compound & symmetry & method & remark & result \\
\hline
calcium copper germanide (CaCu$_{6}$Ge$_{2}$) & Cmcm & DFT (r2SCAN) & - & shear modulus 30 GPa; Young's modulus 81 GPa \\
Fm-3m Cu(100) on P-4m2 Ga2AsP(100) [zincblende (110)], fit 2 & - & r²SCAN+rVV10 & this method failed a lab check: work of separation & work of separation 1.78 J/m² \\
Pm-3m RuAl(111) on P-3m1 SnS2(0001) & - & r²SCAN+rVV10 & this method failed a lab check: work of separation & work of separation 2.27 J/m² \\
Fm-3m NiSi2(111) on Fddd TiSi2(111) & - & r²SCAN+rVV10 & - & work of separation 1.80 J/m²; shortest distance across 2.20 Å; contact potential 0.0983 eV \\
magnesium nickel silicide (MgNiSi$_{2}$) & P2$_{1}$/m & DFT (r2SCAN) & - & net magnetic moment 0.00 μB/atom \\
Fm-3m MgO(100) on I-42d CuAlS2(110) & - & r²SCAN+rVV10 with HSE06 band edges & - & valence offset (film less substrate) -1.18 eV; conduction offset (film less substrate) 2.38 eV \\
rhombohedral NaBiO$_{3}$ (0001) deposited on cubic MgAl$_{2}$O$_{4}$ (111) & - & r²SCAN+rVV10 with HSE06 band edges & - & valence offset (film less substrate) -1.27 eV; conduction offset (film less substrate) -5.91 eV \\
cubic BaZrO$_{3}$ (100) on cubic SrTiO$_{3}$ (100) & - & r²SCAN+rVV10 & - & work of separation 1.73 J/m²; shortest distance across 1.93 Å; interface dipole -0.979 eV \\
cubic antiperovskite K$_{3}$OI (100) on cubic Cu$_{3}$VS$_{4}$ (100) & - & r²SCAN+rVV10 & - & shortest distance across 1.80 Å \\
Fm-3m CaSe(100) on P-3m1 CaMg2As2(10-11), fit 2 & - & r²SCAN+rVV10 & - & work of separation 0.706 J/m²; shortest distance across 2.58 Å; interface dipole -0.180 eV \\
cubic LaRh$_{2}$ (100) on cubic YSb (100) & - & r²SCAN+rVV10 & - & work of separation 2.00 J/m²; shortest distance across 2.55 Å; contact potential -0.0694 eV \\
delafossite PtCoO$_{2}$ (0001) deposited on rhombohedral NaTlO$_{2}$ (10-14) & - & r²SCAN+rVV10 with HSE06 band edges & this method failed a lab check: a barrier's change between two metals on one substrate & electron barrier -0.533 eV; hole barrier 2.36 eV \\
orthorhombic ScAlN$_{2}$ (010) [wurtzite (10-10)] on tetragonal InGaAs$_{2}$ (100) [zincblende (110)] & - & r²SCAN+rVV10 & - & work of separation 1.22 J/m²; shortest distance across 2.19 Å; interface dipole -2.13 eV \\
cubic GaP (100) on monoclinic Y$_{2}$MoO$_{6}$ (100) & - & r²SCAN+rVV10 & - & work of separation 0.735 J/m²; shortest distance across 1.96 Å; interface dipole 0.904 eV \\
F-43m NiMnSb(100) on Fdd2 Sr3As4(110) & - & r²SCAN+rVV10 & this method failed a lab check: work of separation & work of separation 1.75 J/m² \\
antimonene on WSi2N4 & - & r²SCAN+rVV10 & - & binding energy 14.3 meV/Å²; spacing 3.67 Å; interface dipole 0.176 eV \\
Fd-3m HfW2(111) on R-3m KNdTe2(0001) & - & r²SCAN+rVV10 with HSE06 band edges & this method failed a lab check: a barrier's change between two metals on one substrate; 4f levels left out & electron barrier 1.72 eV; hole barrier -0.135 eV \\
P4/nmm PrOBr(001) on Pn-3m Cu2O(110) & - & r²SCAN+rVV10 & - & work of separation 0.540 J/m²; shortest distance across 2.37 Å; interface dipole -0.877 eV \\
trigonal CaCd$_{2}$P$_{2}$ (0001) deposited on cubic Si (111) & - & r²SCAN+rVV10 with HSE06 band edges & - & valence offset (film less substrate) -0.0531 eV; conduction offset (film less substrate) 0.450 eV \\
hexagonal V$_{2}$AlC (0001) on hexagonal WC (11-20) & - & r²SCAN+rVV10 & - & work of separation 6.23 J/m²; shortest distance across 2.26 Å; contact potential 0.125 eV \\
F-43m BP(110) on R-3c NdAlO3(10-14) & - & r²SCAN+rVV10 & - & work of separation 1.88 J/m²; shortest distance across 1.49 Å; interface dipole 1.42 eV \\
hexagonal Zn (0001) deposited on tetragonal SrWO$_{4}$ (001) & - & r²SCAN+rVV10 with HSE06 band edges & this method failed a lab check: a barrier's change between two metals on one substrate & electron barrier 1.31 eV; hole barrier 4.64 eV \\
InSe (0001) (P-6m2) deposited on tetragonal Ba$_{2}$ZnN$_{2}$ (101) & - & r²SCAN+rVV10 with HSE06 band edges & - & valence offset (film less substrate) -0.864 eV; conduction offset (film less substrate) -0.946 eV \\
Pnnm FeP2(101) on Pnnm RuP2(101) & - & r²SCAN+rVV10 & - & work of separation 3.82 J/m²; shortest distance across 2.27 Å; interface dipole -0.112 eV \\
face-centered cubic Ag (111) on hexagonal Li$_{3}$P (0001), fit 2 & - & r²SCAN+rVV10 & - & shortest distance across 2.53 Å; interface dipole 2.19 eV \\
Ta (110)–monolayer GeSe interface & - & r²SCAN+rVV10 with HSE06 band edges & the sheet didn't stay whole; this method failed a lab check: a barrier's change between two contacts, against spectra & electron barrier 1.13 eV; hole barrier 0.743 eV \\
WSi$_{2}$N$_{4}$/MoTeSe van der Waals heterostructure & - & r²SCAN+rVV10 with HSE06 band edges & - & electron barrier from the lower sheet into the upper 1.19 eV \\
ZnTe$_{0.5625}$S$_{0.4375}$/Cd$_{0.125}$Mg$_{0.875}$S$_{0.75}$Se$_{0.0625}$Te$_{0.1875}$ heterojunction, (001) orientation, at the in-plane lattice constant of Zn$_{0.9375}$Cd$_{0.0625}$Se & - & HSE06 + SOC & - & electron barrier from the first layer into the second -0.00686 eV; hole barrier from the first layer into the second 0.801 eV; calculated first layer's gap 1.99 eV; calculated second layer's gap 2.79 eV \\
Si/Ge$_{0.96875}$Si$_{0.03125}$ heterojunction, (001) orientation, at the in-plane lattice constant of Si$_{0.375}$Ge$_{0.625}$ & - & HSE06 + SOC & - & electron barrier from the first layer into the second 0.705 eV; hole barrier from the first layer into the second -0.688 eV; calculated first layer's gap 0.711 eV; calculated second layer's gap 0.729 eV \\
cubic MgPd (110) on α-B$_{6}$O (10-11) & - & r²SCAN+rVV10 & this method failed a lab check: work of separation & work of separation 3.37 J/m² \\
body-centered cubic Mo (110) deposited on rhombohedral RbNdO$_{2}$ (10-14), fit 2 & - & r²SCAN+rVV10 with HSE06 band edges & this method failed a lab check: a barrier's change between two metals on one substrate; 4f levels left out & electron barrier 0.965 eV; hole barrier 3.82 eV \\
tetragonal Hf$_{2}$Ge (112) on cubic ZnS (110) & - & r²SCAN+rVV10 & - & shortest distance across 2.42 Å; interface dipole -1.01 eV \\